r2SCAN meta-GGA predicts that orthorhombic VInO$_{4}$ (Cmcm) has a band gap's slope at 300 K (by thermal expansion) of -0.01 meV/K, a band gap's zero point shift (by thermal expansion) of -6 meV and a band gap's shift at 300 K (by thermal expansion) of -8 meV.
r2SCAN meta-GGA predicts that hexagonal GaTi$_{2}$N (P6$_{3}$/mmc) has a highest phonon energy of 76 meV.
r2SCAN meta-GGA gives monoclinic Tm$_{2}$Na$_{2}$B$_{2}$TeO$_{10}$ (P2$_{1}$/c) (remark: without LO-TO splitting) a highest zone-center phonon of 1381 cm⁻¹.
r2SCAN meta-GGA predicts that Sc4PdPt2Zn (R-3m) has a phonon energy below which half of the resistivity at 77 K lies of 6.2 meV.